According to HSE06, orthorhombic WAlS$_4$ (space group Cmmm) (under +3.6% shear between [100] and [001]) has a DOS within ~0.2 eV of E$_F$ of 0.440 states/eV per atom, an energy relative to the unstrained structure of 5.369 meV/atom and a shearing stress of 2.515 GPa.

According to r2SCAN, rhombohedral Tl$_3$BiSe$_3$ (space group R3m) (remark: doubtful) has an average κ$_L$ at room temperature of 0.251 W/(m·K), a κ$_L$ perpendicular to c at room temperature of 0.272 W/(m·K), a κ$_L$ along the c axis at room temperature of 0.210 W/(m·K) and an isotopically pure lattice thermal conductivity κ$_{pure}$ at room temperature, averaged over x, y and z of 0.252 W/(m·K).

According to r2SCAN, ZrTi2N (space group Cmmm) has an electron-phonon resistivity at 300 K of 20 μΩ-cm.

According to Stillinger-Weber (force field), tetragonal Hg$_3$Zn$_4$S$_7$ (space group I$\bar{4}$m2) has a Hill-averaged shear modulus G$_H$ of 21.97 GPa, a Hill-averaged Young's modulus of 60.21 GPa, a C$_{11}$ of 123.2 GPa, a C$_{12}$ of 52.70 GPa, a C$_{13}$ of 61.73 GPa and a C$_{33}$ of 99.86 GPa.

At the HSE06 level, Ge5C3 (space group R3m) (on the lattice of Si5C3) shows a computed band gap of 0.0 eV.

According to HSEsol, trigonal ZrNiCuAl (space group P$\bar{3}$m1) (remark: doubtful: it includes the strain energy of another functional's geometry) has a structural energy difference relative to the F$\bar{4}$3m form of 14.75 meV/atom.

According to PET-MAD-S 1.6 (machine-learned potential), monoclinic Cs$_4$AgAuPAs (space group Cm) has an E$_f$ of -0.5 eV per atom.

At the PBEsol on HSE06 bands + spin-orbit coupling level, tetragonal ordered Sc$_{0.5}$In$_{0.5}$N (space group P$\bar{4}$m2) (+1.5% uniaxial strain parallel to [001]) shows a μ$_n$ (directional avg., T = 300 K) of 667.5 cm²/Vs, an electron mobility μ$_e$ in the loading direction at room temperature of 547.2 cm²/Vs, an average electron mobility perpendicular to the stress at room temperature of 727.7 cm²/Vs, a Tr(μ$_h$)/3 at room temperature of 44.23 cm²/Vs, a μ$_p$ (∥ stress, 300 K) of 53.16 cm²/Vs and an average μ$_h$ normal to the stress axis at room temperature of 39.77 cm²/Vs.